Calculated properties

r²SCAN+rVV10 gives Pm3̄m CoAl(100) grown on R3̄c GaF₃(112̄0), lattice match 2 (remark: this method failed a lab check: work of separation) a work of separation of 2.64 J/m².
r²SCAN gives the Al₂O₃/AuNb interface (remark: a learned potential made the glass; this method failed a lab check: effective work function on HfO₂) an effective work function of 4.45 eV.
r²SCAN+rVV10 with HSE06 band edges gives the bixbyite-type In₂O₃(110)–W(110) interface an electron barrier of -0.391 eV.
r²SCAN predicts that In3ZrSn3O12 (R3) has a net moment of 0.00 μB per atom.